initially clean Pd(111) after adsorption of 22.9 F atoms per nm², reaction HF(g) → F(surface) + 1/2 H2(g), 0.79 nm² surface cell | r2SCAN+rVV10 (remark: this method missed its lab check; a rebuilt layer, which a real surface needn't reach; r2SCAN+rVV10's magnetism here may be an artefact) | cumulative average reaction energy up to this coverage, starting from zero 0.67 eV
H-passivated Ge(110) (one H per top Ge atom) in which 2.2 H/nm² have been swapped for Cl, reaction H(surface) + 1/2 Cl2(g) → Cl(surface) + 1/2 H2(g), 1.36 nm² surface cell | rev-vdW-DF2//r2SCAN+rVV10 (remark: r2SCAN+rVV10 missed its lab check on metals) | cumulative average reaction energy up to this coverage, starting from zero -1.61 eV